crystal & symmetry & system & theory & result \\
\hline
MgZrAu2Si2 & P-6m2 & - & MACE-MPA-0 (machine-learned potential) & mean atomic volume 18 Å^3/atom \\
ordered CdS0.5Se0.5 & R3m & +3% biaxial strain in the (0001) plane, other dimensions held & Stillinger-Weber (force field) & strain energy Es 19.90 meV per atom; mean biaxial stress (tension positive) 3.839 GPa \\